Simulation summary

cubic GaP (space group F-43m), vacancy-type Frank partial dislocation, Burgers vector 1/3⟨111⟩, line along ⟨110⟩, fault plane (111), core structure: 5/7 ring, with every atom fourfold, dipole array with cores 16 Å apart
functional: r²SCAN
remark: not checked against measurements
lowest Voronoi volume change per atom with respect to the bulk, Ga core: -8.9 %
most positive relative deviation of an atom's Voronoi cell volume from its bulk value at the Ga core: 11.6 %

cubic V (space group Im-3m), 71° mixed dislocation with Burgers vector 1/2⟨111⟩, b ∥ ⟨111⟩ with b = 1/2⟨111⟩, ξ ∥ ⟨111⟩, (110) glide plane, periodic array of dipoles with cores spaced 21 Å
functional: PBEsol
remark: not checked against measurements
lowest Voronoi volume change per atom with respect to the bulk, dislocation core: -5.4 %
max. ΔV/V_bulk of the atomic Voronoi cells at the core: 9.1 %
dislocation core width of the edge component, 25–75% disregistry: 5.5 angstrom

cubic GaAs (space group F-43m), vacancy-type Frank partial dislocation, Burgers vector 1/3⟨111⟩, line along ⟨110⟩, fault plane (111), core structure: 5/7 ring, with every atom fourfold, dipole array with cores 17 Å apart
functional: r²SCAN
remark: not checked against measurements
lowest Voronoi volume change per atom with respect to the bulk, Ga core: -8.8 %
most positive relative deviation of an atom's Voronoi cell volume from its bulk value at the Ga core: 11.0 %

cubic Ta (space group Im-3m), 71° mixed dislocation with Burgers vector 1/2⟨111⟩, b ∥ ⟨111⟩ with b = 1/2⟨111⟩, ξ ∥ ⟨111⟩, (110) glide plane, periodic array of dipoles with cores spaced 23 Å
functional: PBEsol
remark: not checked against measurements
lowest Voronoi volume change per atom with respect to the bulk, dislocation core: -4.3 %
max. ΔV/V_bulk of the atomic Voronoi cells at the core: 9.7 %
dislocation core width of the edge component, 25–75% disregistry: 6.9 angstrom